Calculated properties

| formula | system | method | average distance between the defect Mg atom and 2 neighboring O atoms [angstrom] |
|---|---|---|---|
| baddeleyite (ZrO₂) | Mg(Zr), C1-symmetric defect with net charge -2 | PBEsol at r2SCAN's lattice | 2.066 |